DFT results

trigonal ZnSiN2 (zinc silicon nitride) (space group P3m1), Ag(Zn) center, x_Ag = 25% by GGA-PBEsol => lattice parameter a 3.026 Å, unit-cell parameter c 5.398 Å, ⟨d_NN⟩ (dopant site, 4-fold coordination) 2.133 Å, volume change per atom 2.362 %
CdHgTe2 (space group P3m1) by r²SCAN => lattice parameter a 4.640 Å, unit-cell parameter c 7.606 Å
rhombohedral Zr3Ta2C5 (space group R-3m) by r²SCAN => lattice parameter a 3.250 Å, unit-cell parameter c 39.99 Å
famatinite-type Cu3AsSe4, Zn(Cu) center (site 2 of 2), x_Zn = 16.7% by GGA-PBE => lattice parameter a 5.690 Å, unit-cell parameter c 11.25 Å, ⟨d_NN⟩ (dopant site, 4-fold coordination) 2.500 Å, volume change per atom 2.406 %
andalusite (Al2SiO5), Ge(Al) center (6-fold site), sublattice concentration 1/8 by GGA-PBEsol => lattice parameter a 7.835 Å, b-axis lattice constant 7.969 Å, unit-cell parameter c 5.665 Å, ⟨d_NN⟩ (dopant site, 6-fold coordination) 2.082 Å, volume change per atom 2.571 %
rhombohedral ordered Sc0.5In0.5N (space group R-3m) by GGA-PBEsol => lattice parameter a 3.246 Å, unit-cell parameter c 15.53 Å, ρ 6.600 g/cm^3, nearest-neighbor distance averaged over all atoms 2.259 Å, shortest interatomic distance 2.240 Å
hexagonal ReFeAs (space group P-62m), Sn(As) center (3-fold site), sublattice concentration 1/9 by GGA-PBE => lattice parameter a 5.963 Å, unit-cell parameter c 3.936 Å, ⟨d_NN⟩ (dopant site, 3-fold coordination) 2.417 Å, volume change per atom 2.103 %
trigonal selenium (space group P3221), Br(Se) center, sublattice concentration 1/27 by GGA-PBEsol (remark: doubtful: the k-mesh, or the interpolation on it, may be too coarse) => lattice parameter a 4.019 Å, unit-cell parameter c 5.259 Å, ⟨d_NN⟩ (dopant site, 2-fold coordination) 2.829 Å, volume change per atom -0.926 %